Simulation summary

* orthorhombic Pd$_{7}$Se$_{4}$(010) on top of cubic TiC(100): r2SCAN+rVV10 work of separation 1.63 J/m^2, shortest interfacial contact distance 2.01 Å, ΔΦ (Pd$_{7}$Se$_{4}$ relative to TiC) 0.393 eV
* two-layer CuTe slab: r2SCAN+rVV10 (remark: this method failed a lab check: work of separation) work of separation 0.336 J/m^2
* TiZn (P4/mmm, no. 123): DFT (r2SCAN) compression modulus 116 GPa
* Im-3m Ta(100) on Cmcm CaSO4(010): r2SCAN+rVV10 shortest interfacial contact distance 2.35 Å, interface dipole barrier 1.06 eV
* monoclinic La$_{2}$SiO$_{5}$(010) on top of orthorhombic GeS(100): r2SCAN+rVV10 work of separation 0.591 J/m^2, shortest interfacial contact distance 1.93 Å, interface dipole barrier -0.661 eV
* cubic LaPd$_{3}$(100) on top of cubic Ta(100): r2SCAN+rVV10 work of separation 4.79 J/m^2, shortest interfacial contact distance 2.57 Å, ΔΦ (LaPd$_{3}$ relative to Ta) 0.877 eV
* film of hexagonal Sc$_{2}$O$_{2}$S(0001) on tetragonal SnO$_{2}$(110): r2SCAN+rVV10 with HSE06 band edges ΔE$_{v}$ (Sc$_{2}$O$_{2}$S relative to SnO$_{2}$) 2.70 eV, ΔE$_{c}$ (Sc$_{2}$O$_{2}$S relative to SnO$_{2}$) 3.09 eV
* hexagonal MnAs(10$\bar{1}$0) on top of rhombohedral Ni$_{3}$S$_{2}$(10$\bar{1}$1): r2SCAN+rVV10 work of separation 1.02 J/m^2, shortest interfacial contact distance 2.31 Å, ΔΦ (MnAs relative to Ni$_{3}$S$_{2}$) 0.198 eV
* cubic PrHg(100) on top of cubic TiN(100): r2SCAN+rVV10 work of separation 1.71 J/m^2, shortest interfacial contact distance 2.53 Å, ΔΦ (PrHg relative to TiN) 0.397 eV
* Li on Si(001): r2SCAN with HSE06 band edges n-type Schottky barrier -0.00505 eV, p-type Schottky barrier 1.12 eV
* I4/mmm SrO2(001) on Pm-3m SrTiO3(100): r2SCAN+rVV10 work of separation 0.595 J/m^2, shortest interfacial contact distance 2.46 Å, interface dipole barrier -0.450 eV
* film of cubic RbHgF$_{3}$(110) on rhombohedral CdCN$_{2}$(01$\bar{1}$2): r2SCAN+rVV10 with HSE06 band edges ΔE$_{v}$ (RbHgF$_{3}$ relative to CdCN$_{2}$) -1.36 eV, ΔE$_{c}$ (RbHgF$_{3}$ relative to CdCN$_{2}$) -2.73 eV
* MoSSe/MoTeS bilayer: r2SCAN+rVV10 with HSE06 band edges ΔE$_{c}$ (MoSSe relative to MoTeS) 1.04 eV
* F-43m AlAs(110) on Pnma GeSe(100): r2SCAN+rVV10 work of separation 0.356 J/m^2, shortest interfacial contact distance 2.67 Å, interface dipole barrier 0.309 eV
* cubic Nb$_{3}$Al$_{2}$C(100)/HfO$_{2}$(010) [Pbca] contact: r2SCAN+rVV10 with HSE06 band edges (remark: this method failed a lab check: a barrier's change between two metals on one substrate) n-type Schottky barrier 1.44 eV, p-type Schottky barrier 4.57 eV
* hexagonal Ti$_{3}$SiC$_{2}$(10$\bar{1}$2) on top of cubic TiC(100): r2SCAN+rVV10 work of separation 3.11 J/m^2, shortest interfacial contact distance 1.94 Å, ΔΦ (Ti$_{3}$SiC$_{2}$ relative to TiC) 0.0550 eV